First-principles data

| Formula | Symmetry | Functional | Density [g cm⁻³] | Energy above the lowest-energy combination of other phases [meV per atom] | Density of states at the Fermi energy [per eV per atom] |
|---|---|---|---|---|---|
| intermetallic DyMn3Co2 | #65 | r2SCAN meta-GGA | 8.02 | 131 | 0.54 |